Calculated properties

Formula	Case	Functional	Interatomic distance R(Si-S) of the incipient bond [Å]	Mayer bond index for the forming Si-S bond
TS for the gas-phase reaction of CH3CH2SH with SiH(OSiH3)3 to give H2 and Si(OSiH3)3(SCH2CH3)	singlet path; second reactant: a molecular model of a hydride; surface modeled: silica	ωB97X-D3(BJ)	2.39	0.69
TS for the gas-phase reaction of CH3CH2SH with Si(CH3)(OSiH3)3 to give CH4 and Si(OSiH3)3(SCH2CH3)	singlet path; second reactant: a molecular model of a methyl; surface modeled: a low-k organosilicate	ωB97X-D3(BJ)	2.44	0.67